{"formula": "Al5Mo", "sg": "R-3c", "case": "interstitial N next to a vacancy of Al, vacancy on the 12c Al site, in a hole beside the vacant site", "xc": "RPBE", "remark": "not checked against measurements; probably only metastable against splitting into two defects", "formation energy relative to the most stable N site in the extreme Al-rich limit, where a native defect has zero formation energy [eV]": 1.35, "formation energy relative to the most stable N site in the extreme Mo-rich limit, where a native defect has zero formation energy [eV]": 0.85, "defect formation energy relative to the lowest-energy N site, with chemical potentials halfway between their extremes [eV]": 1.10}
{"formula": "Al3Ni", "sg": "Pnma", "case": "interstitial N next to a vacancy of Ni", "xc": "r²SCAN", "remark": "not checked against measurements; a lower pair with a displaced host atom isn't counted", "formation energy relative to the most stable N site in the extreme Al-rich limit, where a native defect has zero formation energy [eV]": 0.00, "formation energy relative to the most stable N site in the extreme Ni-rich limit, where a native defect has zero formation energy [eV]": 1.15, "defect formation energy relative to the lowest-energy N site, with chemical potentials halfway between their extremes [eV]": 0.17}
{"formula": "ZrSi2", "sg": "Cmcm", "case": "off-center N on Si's site, the 4c Si site whose nearest neighbor is Si at 2.60 Å", "xc": "GGA-PBEsol", "remark": "not checked against measurements", "formation energy relative to the most stable N site in the extreme Zr-rich limit, where a native defect has zero formation energy [eV]": 0.81, "formation energy relative to the most stable N site in the extreme Si-rich limit, where a native defect has zero formation energy [eV]": 3.19}